DFT results

We ran r²SCAN on Ba4LuIr3O12 in R-3m and found that its 5d-projected electron count per Ir site in the occupied bands is 6.6, its EF-referenced center of mass of the occupied Ir 5d partial DOS is -4.22 eV, its 2p-projected electron count per O site in the occupied bands is 5.0 and its EF-referenced center of mass of the occupied O 2p partial DOS is -3.84 eV.
When YAu3Zn3 intermetallic in R-3 is calculated with r²SCAN, the 4d-projected electron count per Y site in the occupied bands is 2.4, the EF-referenced center of mass of the occupied Y 4d partial DOS is -2.92 eV, the 5d-projected electron count per Au site in the occupied bands is 9.7, the EF-referenced center of mass of the occupied Au 5d partial DOS is -5.15 eV, the 3d-projected electron count per Zn site in the occupied bands is 10 and the EF-referenced center of mass of the occupied Zn 3d partial DOS is -7.71 eV.
We ran r²SCAN on the actinium aluminum fluoride AcAlF6 in R-3m and found that its 2p-projected electron count per F site in the occupied bands is 5.6 and its fluorine 2p band centre (filled states only, valence band top at zero) is -2.04 eV.
When the cesium cerium plutonium selenide Cs3Ce3PuSe8 in R-3m is calculated with r²SCAN+rVV10, the 5f-projected electron count per Pu site in the occupied bands is 5.2, the EF-referenced center of mass of the occupied Pu 5f partial DOS is -1.08 eV, the 4p-projected electron count per Se site in the occupied bands is 4.7 and the EF-referenced center of mass of the occupied Se 4p partial DOS is -2.23 eV.
When Ag5Au in P-62m is calculated with r²SCAN, the 4d-projected electron count per Ag site in the occupied bands is 9.9, the EF-referenced center of mass of the occupied Ag 4d partial DOS is -4.71 eV, the 5d-projected electron count per Au site in the occupied bands is 9.8 and the EF-referenced center of mass of the occupied Au 5d partial DOS is -4.31 eV.
When MnCu5Al6 in Immm is calculated with r²SCAN, the 3d-projected electron count per Mn site in the occupied bands is 6.1, the EF-referenced center of mass of the occupied Mn 3d partial DOS is -2.12 eV, the 3d-projected electron count per Cu site in the occupied bands is 9.7, the EF-referenced center of mass of the occupied Cu 3d partial DOS is -4.38 eV, the 3p-projected electron count per Al site in the occupied bands is 2.5 and the EF-referenced center of mass of the occupied Al 3p partial DOS is -4.63 eV.
When the cesium niobium tungsten oxide CsNbWO6 in Imma is calculated with r²SCAN, the 5p-projected electron count per Cs site in the occupied bands is 6.0, the cesium 5p band centre (filled states only, valence band top at zero) is -6.21 eV, the 4d-projected electron count per Nb site in the occupied bands is 2.5, the niobium 4d band centre (filled states only, valence band top at zero) is -3.32 eV, the 5d-projected electron count per W site in the occupied bands is 3.0 and the tungsten 5d band centre (filled states only, valence band top at zero) is -4.14 eV.
We ran r²SCAN+rVV10 on the barium lanthanum selenide BaLa2Se4 in I-42d and found that its 5p-projected electron count per Ba site in the occupied bands is 6.0, its barium 5p band centre (filled states only, valence band top at zero) is -12.05 eV, its 5d-projected electron count per La site in the occupied bands is 1.8, its 4f-projected electron count per La site in the occupied bands is 0.2, its lanthanum 4f band centre (filled states only, valence band top at zero) is -1.17 eV and its 4p-projected electron count per Se site in the occupied bands is 4.9.
When C11H11IN4O in P-1 is calculated with r²SCAN+rVV10, the 2p-projected electron count per C site in the occupied bands is 2.6, the carbon 2p band centre (filled states only, valence band top at zero) is -5.90 eV, the 1s-projected electron count per H site in the occupied bands is 0.6, the hydrogen 1s band centre (filled states only, valence band top at zero) is -6.68 eV, the 2p-projected electron count per O site in the occupied bands is 4.6 and the oxygen 2p band centre (filled states only, valence band top at zero) is -4.39 eV.
We ran r²SCAN+rVV10 on C6H8FeN8O2S2 in C2/c and found that its 3d-projected electron count per Fe site in the occupied bands is 6.2, its iron 3d band centre (filled states only, valence band top at zero) is -3.16 eV, its 2p-projected electron count per C site in the occupied bands is 2.0, its carbon 2p band centre (filled states only, valence band top at zero) is -6.80 eV, its 2p-projected electron count per O site in the occupied bands is 5.1 and its oxygen 2p band centre (filled states only, valence band top at zero) is -6.95 eV.
We ran r²SCAN on Y2MgPd4Ga3 in P-4m2 and found that its 4p-projected electron count per Ga site in the occupied bands is 2.4 and its EF-referenced center of mass of the occupied Ga 4p partial DOS is -2.91 eV.
When Li2ScIrO6 in P21/c is calculated with r²SCAN, the 3d-projected electron count per Sc site in the occupied bands is 1.2, the EF-referenced center of mass of the occupied Sc 3d partial DOS is -3.34 eV, the 5d-projected electron count per Ir site in the occupied bands is 5.8, the EF-referenced center of mass of the occupied Ir 5d partial DOS is -5.75 eV, the 2p-projected electron count per O site in the occupied bands is 4.9 and the EF-referenced center of mass of the occupied O 2p partial DOS is -2.99 eV.
When KLaP4O12 in P21 is calculated with r²SCAN, the 3p-projected electron count per K site in the occupied bands is 6.0, the potassium 3p band centre (filled states only, valence band top at zero) is -10.75 eV, the 5d-projected electron count per La site in the occupied bands is 1.0, the lanthanum 5d band centre (filled states only, valence band top at zero) is -3.49 eV, the 4f-projected electron count per La site in the occupied bands is 0.2 and the lanthanum 4f band centre (filled states only, valence band top at zero) is -2.22 eV.
When the mercury cadmium rhenium oxide HgCdRe2O8 in C2/m is calculated with r²SCAN+rVV10, the 2p-projected electron count per O site in the occupied bands is 4.7 and the oxygen 2p band centre (filled states only, valence band top at zero) is -3.31 eV.
When CuSiO3·H2O dioptase is calculated with r²SCAN+U, the 2p-projected electron count per O site in the occupied bands is 5.1 and the oxygen 2p band centre (filled states only, valence band top at zero) is -3.30 eV.
We ran r²SCAN on Pd4GaBi intermetallic in Pmna and found that its 6s-projected electron count per Bi site in the occupied bands is 1.8, its EF-referenced center of mass of the occupied Bi 6s partial DOS is -11.07 eV, its 6p-projected electron count per Bi site in the occupied bands is 3.1 and its EF-referenced center of mass of the occupied Bi 6p partial DOS is -3.77 eV.
We ran r²SCAN on Sc4CoGa intermetallic in C2/c and found that its 3d-projected electron count per Sc site in the occupied bands is 1.8, its EF-referenced center of mass of the occupied Sc 3d partial DOS is -1.43 eV, its 3d-projected electron count per Co site in the occupied bands is 7.9, its EF-referenced center of mass of the occupied Co 3d partial DOS is -1.97 eV, its 4s-projected electron count per Ga site in the occupied bands is 1.3 and its EF-referenced center of mass of the occupied Ga 4s partial DOS is -6.36 eV.
We ran r²SCAN on Sc6Cu5In intermetallic in Cmmm and found that its 3d-projected electron count per Sc site in the occupied bands is 1.9, its EF-referenced center of mass of the occupied Sc 3d partial DOS is -1.87 eV, its 3d-projected electron count per Cu site in the occupied bands is 9.7, its EF-referenced center of mass of the occupied Cu 3d partial DOS is -3.28 eV, its 5s-projected electron count per In site in the occupied bands is 1.3 and its EF-referenced center of mass of the occupied In 5s partial DOS is -6.15 eV.
When Pd2RhSn intermetallic in I-4m2 is calculated with r²SCAN, the 5p-projected electron count per Sn site in the occupied bands is 2.5 and the EF-referenced center of mass of the occupied Sn 5p partial DOS is -4.13 eV.
When K3CoF6 in C2/m is calculated with r²SCAN+U, the 3p-projected electron count per K site in the occupied bands is 6.0, the potassium 3p band centre (filled states only, valence band top at zero) is -10.31 eV, the 3d-projected electron count per Co site in the occupied bands is 6.6, the cobalt 3d band centre (filled states only, valence band top at zero) is -4.19 eV, the 2p-projected electron count per F site in the occupied bands is 5.7 and the fluorine 2p band centre (filled states only, valence band top at zero) is -1.83 eV.
When Y2ScRhPd2Sn3 in Amm2 is calculated with r²SCAN, the 4d-projected electron count per Y site in the occupied bands is 2.1, the EF-referenced center of mass of the occupied Y 4d partial DOS is -2.51 eV, the 3d-projected electron count per Sc site in the occupied bands is 1.7, the EF-referenced center of mass of the occupied Sc 3d partial DOS is -2.05 eV, the 4d-projected electron count per Rh site in the occupied bands is 8.4 and the EF-referenced center of mass of the occupied Rh 4d partial DOS is -2.67 eV.
We ran r²SCAN+rVV10 on C6H12O4S in P21 and found that its 2p-projected electron count per C site in the occupied bands is 2.7, its carbon 2p band centre (filled states only, valence band top at zero) is -5.90 eV, its 1s-projected electron count per H site in the occupied bands is 0.6, its hydrogen 1s band centre (filled states only, valence band top at zero) is -6.10 eV, its 2p-projected electron count per O site in the occupied bands is 4.7 and its oxygen 2p band centre (filled states only, valence band top at zero) is -4.68 eV.
When C10H6CdN12 in I41/amd is calculated with r²SCAN+rVV10, the 4d-projected electron count per Cd site in the occupied bands is 10, the cadmium 4d band centre (filled states only, valence band top at zero) is -5.88 eV, the 2p-projected electron count per C site in the occupied bands is 2.6, the carbon 2p band centre (filled states only, valence band top at zero) is -5.21 eV, the 2p-projected electron count per N site in the occupied bands is 3.5 and the nitrogen 2p band centre (filled states only, valence band top at zero) is -3.62 eV.
We ran r²SCAN+U on the rubidium potassium uranium oxide Rb2KUO4 in C2/m and found that its 5f-projected electron count per U site in the occupied bands is 2.6, its uranium 5f band centre (filled states only, valence band top at zero) is -1.47 eV, its 2p-projected electron count per O site in the occupied bands is 4.9 and its oxygen 2p band centre (filled states only, valence band top at zero) is -2.70 eV.